With ωB97M-V/SMD//B3LYP-D4, we obtain for the fifth transition state in the aqueous cleavage of the Si-N bond of Si(OH)2-NH in the ring Si(OH)2NH(SiH2NH) (a cluster model of silicon nitride) by water (helped by H3PO4) (3 further explicit waters, etchant at 1 mol/L, associative path; at this point: Si-N breaks and Si-O breaks) a Wiberg bond index of the Si–N bond to the leaving group of 0.42, an IAO charge on the central Si atom of 1.84 e and an intrinsic atomic orbital (IAO) charge of the departing nitrogen of -0.95 e.
Calculations on the second transition state in the aqueous cleavage of the Si-N bond of Si(NHSiH3)(OH)2-NHSiH3 (a cluster model of silicon nitride) by OH⁻ with N(CH3)4⁺ (3 further explicit waters, etchant at 1 mol/L, its parts already together, associative path; at this point: H transfer) with ωB97M-V/SMD//B3LYP-D4 yield a Wiberg bond index of the Si–N bond to the leaving group of 0.48, an IAO charge on the central Si atom of 1.78 e and an intrinsic atomic orbital (IAO) charge of the departing nitrogen of -1.03 e.
With ωB97M-V/SMD//B3LYP-D4, we obtain for the first intermediate in the aqueous cleavage of the Si-N bond of Si(CH3)(NH2)2-NHSiH3 (a cluster model of SiCN) by H2F3⁻ (3 further explicit waters, etchant at 1 mol/L, associative path; at this point: adduct) a Wiberg bond index of the Si–N bond to the leaving group of 0.74, an IAO charge on the central Si atom of 1.70 e, an intrinsic atomic orbital (IAO) charge of the departing nitrogen of -1.16 e and a Wiberg bond order of the new Si–F bond of 0.46.
With ωB97M-V/SMD//B3LYP-D4, we obtain for the second transition state in the aqueous cleavage of the Si-N bond of SiF2-NH in the ring SiF2NH(SiH2NH) (a cluster model of silicon nitride) by F⁻ (3 further explicit waters, etchant at 1 mol/L, associative path; at this point: H transfer) a Wiberg bond index of the Si–N bond to the leaving group of 0.75, an IAO charge on the central Si atom of 1.95 e and an intrinsic atomic orbital (IAO) charge of the departing nitrogen of -1.19 e.
With ωB97M-V/SMD//B3LYP-D4, we obtain for the second intermediate in the aqueous cleavage of the Si-N bond of SiF3-N(CH3)SiH3 (a cluster model of SiCN) by acid hydrolysis with H3O⁺ (3 further explicit waters, etchant at 1 mol/L, associative path; at this point: adduct) a Wiberg bond index of the Si–N bond to the leaving group of 0.54, an IAO charge on the central Si atom of 2.01 e, an intrinsic atomic orbital (IAO) charge of the departing nitrogen of -0.81 e and a Wiberg bond order of the new Si–O bond of 0.63.
With ωB97M-V/SMD//B3LYP-D4, we obtain for the third intermediate (INT3) in the aqueous H3PO4 cleavage of the Si-N bond of SiF3-NHSi(OH)3, a silicon nitride cluster model (3 further explicit waters, etchant at 1 mol/L, associative path; at this point: adduct) a Wiberg bond index of the Si–N bond to the leaving group of 0.45, an IAO charge on the central Si atom of 1.94 e and an intrinsic atomic orbital (IAO) charge of the departing nitrogen of -0.97 e.
With ωB97M-V/SMD//B3LYP-D4, we obtain for the third transition state in the aqueous cleavage of the Si-N bond of SiCl(OH)2-NHSiH3 (a cluster model of nitride with leftover Cl) by F⁻ with NH4⁺ (3 further explicit waters, etchant at 1 mol/L, its parts already together, associative path; at this point: H transfer) a Wiberg bond index of the Si–N bond to the leaving group of 0.39, an IAO charge on the central Si atom of 1.77 e and an intrinsic atomic orbital (IAO) charge of the departing nitrogen of -0.94 e.
Calculations on the second Si–N cleavage intermediate of SiF3-NHSiH3 (SiN_x cluster model) in aqueous medium with HF as the attacking reagent (4 further explicit waters, etchant at 1 mol/L, associative path; at this point: adduct) with ωB97M-V/SMD//B3LYP-D4 yield a Wiberg bond index of the Si–N bond to the leaving group of 0.47, an IAO charge on the central Si atom of 2.06 e and an intrinsic atomic orbital (IAO) charge of the departing nitrogen of -0.96 e.
Calculations on the second transition state (TS2) for breaking the Si-N bond of the Si3N4 model cluster Si(NHSiH3)(OH)2-NHSiH3 with H2PO4⁻(aq) (3 further explicit waters, etchant at 1 mol/L, associative path; at this point: Si-N breaks) with ωB97M-V/SMD//B3LYP-D4 yield a Wiberg bond index of the Si–N bond to the leaving group of 0.12, an IAO charge on the central Si atom of 1.85 e and an intrinsic atomic orbital (IAO) charge of the departing nitrogen of -1.00 e.